First-principles data

tetragonal CoNiP (space group P4/nmm, tetragonal) | DFT-HSE06 | theoretical band gap: 0.00 eV
triclinic C₄H₆Cl₁₀Ge₄ (space group P-1, triclinic), uniaxially strained by +1% along [010], zero transverse strain | r²SCAN+D3(BJ)-ATM | theoretical band gap: 4.39 eV
tetragonal LaO₆RuSr₂ (space group P4/mmm, tetragonal) | MVS | theoretical band gap: 0.00 eV
hexagonal Bi₂FeLa₆ (space group P-62m, hexagonal) | vdW-DF2 | theoretical band gap: 0.00 eV
Sc2GaSb (space group Cmcm) | DFT-r2SCAN | theoretical band gap: 0.00 eV
tetragonal Co₆NiRu (space group P4/mmm, tetragonal) | HSE12s (remark: doubtful: the cell isn't fully relaxed) | theoretical band gap: 0.00 eV
orthorhombic BaPdS₂ (space group Cmcm, orthorhombic) | DFT-r2SCAN | theoretical band gap: 0.41 eV
monoclinic Br₄I₂K₂Te (space group C2/m, monoclinic), biaxially strained by -2% in the (010) plane | DFT-HSE06 | theoretical band gap: 2.46 eV
orthorhombic O₈SiSnTi₂ (space group Imm2, orthorhombic) | AM05 | theoretical band gap: 1.59 eV
tetragonal CH₄N₂Se (space group P4/nmm, tetragonal) | RS-DDH | theoretical band gap: 5.93 eV
C6H2Br2N2O (space group P212121), at 3 GPa | r²SCAN+D3(BJ)-ATM | theoretical band gap: 1.85 eV
monoclinic Ca₂N₂Ni (space group C2/m, monoclinic), uniaxially strained by -1% along [010] | DFT (LDA) | theoretical band gap: 0.00 eV
Rb2Cd2PBi (space group P4mm) | LAK | theoretical band gap: 0.33 eV
orthorhombic Ag₂Rb₂Se₄Zr (space group C222, orthorhombic), under 1 GPa | TASK | theoretical band gap: 2.91 eV
tetragonal Nb₅Te₄ (space group I4/m, tetragonal), biaxially strained by +0.5% in the (001) plane | DFT-PBEsol | theoretical band gap: 0.00 eV
In2Ga2BAs5 (space group Cm) | DFT-HSE06 | theoretical band gap: 0.87 eV